{"formula": "CeDyHo2N4", "sg": "P2/m", "xc": "DFT-r2SCAN", "total magnetisation with the Dy and Ho 4f moments omitted [μB per formula unit]": 0.00}